Computed values

| Formula | System | Functional | Remark | Ru Bader charge (ground state) [e] | q_Bader(Ru) with the core hole (hole charge included) [e] | Adsorbate Bader electron gain in the core-hole state (overstates charge transfer) |
|---|---|---|---|---|---|---|
| bare (0001)-oriented ruthenium surface | Ru atom (bonded to 8 C) of intact adsorbed RuCpEt(CO)2, adsorbed at an areal density of 0.99/nm² | r2SCAN on r2SCAN+rVV10 geometries | at best metastable, as a reacted form is lower | 0.64 | 0.27 | 0.97 |